First-principles data

When Rb2Co3Ga13 [Pmma] is calculated with r2SCAN meta-GGA, the cell volume per atom is 18.9 Å^3/atom.
When Ti3BO [Pnma] is calculated with r2SCAN meta-GGA, the magnetic moment is 0.00 μB/atom.